First-principles data

When a pair made of Se at a substitutional site and H in an interstitial position in Si (in its lowest form at each charge) is calculated with HSE06 (remark: a charge isn't stable at this strain), the ΔE_f at -2% biaxial strain in the (001) plane, lowest-energy defect orientation, q = 0 is 60 meV, the ΔE_f at +2% biaxial strain in the (001) plane, lowest-energy defect orientation, q = 0 is -205 meV, the change in defect formation energy at -1% strain under uniaxial stress along [110] for charge state 0, most favorable orientation is 14 meV and the change in defect formation energy at +1% strain under uniaxial stress along [110] for charge state 0, most favorable orientation is -35 meV.